Computed values

At the HSE06 hybrid DFT level, rhombohedral zinc scandium selenide ZnScSe2 (space group #166) (remark: without LO-TO splitting) shows a highest zone-center phonon frequency of 285 cm-1.
At the r2SCAN meta-GGA level, orthorhombic indium gallium aluminum antimonide InGa2AlSb4 (space group #25) (remark: without LO-TO splitting) shows a highest zone-center phonon frequency of 325 cm-1.
At the DFT (PBEsol) level, Ba2Ga3Si (space group P6/mmm) (remark: without LO-TO splitting) shows a highest zone-center phonon frequency of 316 cm-1.
According to DFT (PBEsol), BaMg4O5 (space group C2/m) (remark: without LO-TO splitting) has a highest zone-center phonon frequency of 641 cm-1.
At the HSE06 hybrid DFT level, hexagonal sodium silver gold telluride Na2AgAuTe2 (space group #187) (remark: without LO-TO splitting) shows a highest zone-center phonon frequency of 165 cm-1.
According to r2SCAN meta-GGA, monoclinic magnesium lead tin telluride Mg2PbSnTe4 (space group #10) (remark: without LO-TO splitting) has a highest zone-center phonon frequency of 193 cm-1.
According to r2SCAN meta-GGA, monoclinic lead bismuth fluoride PbBiF5 (space group #15) (remark: without LO-TO splitting) has a highest zone-center phonon frequency of 489 cm-1.
At the r2SCAN meta-GGA level, SnCdP2 chalcopyrite (+3% shear strain between [110] and [001]) (remark: without LO-TO splitting) shows a highest zone-center phonon frequency of 346 cm-1.
At the r2SCAN meta-GGA level, CuPN2 (space group I-42d) (remark: without LO-TO splitting) shows a highest zone-center phonon frequency of 1027 cm-1.
At the PET-MAD-S 1.6 (machine-learned potential) level, monoclinic lead germanide PbGe (space group #12) (at 2 GPa) (remark: without LO-TO splitting) shows a highest zone-center phonon frequency of 260 cm-1.
According to r2SCAN meta-GGA, tetragonal intermetallic HfZrZnIn (space group #139) (at 15 GPa) (remark: without LO-TO splitting) has a highest zone-center phonon frequency of 242 cm-1.
According to DFT (PBEsol), tetragonal intermetallic TiAg (space group #123) (remark: without LO-TO splitting) has a highest zone-center phonon frequency of 217 cm-1.